{"formula": "non-crystalline SiO₂ with 4.1 surface OH groups per square nanometer", "case": "reaction O-[C3H9Si]* + Mo(NtBu)2(NMe2)2 → O-Mo(NtBu)2(NMe2)* + [C3H9Si]NMe2 (Mo(NtBu)2(NMe2)2 = bis(tert-butylimido)bis(dimethylamido)molybdenum) at a full inhibitor layer of (dimethylamino)trimethylsilane (bound by SiMe3(NMe2) + H* → SiC3H9* + C2H7N; 2.8 per nm²), 1.45 nm² cell, gas at 10 Pa", "xc": "transition-state theory on ωB97M-V//r2SCAN+rVV10", "remark": "not checked against measurements; from a constrained structure, not a true saddle; one patch of a glass that a learned potential made; the slab has a lower form; with estimated vibrations", "common logarithm of the forward reaction rate coefficient (per second, from the adsorbed state) at 250 °C": -15.4}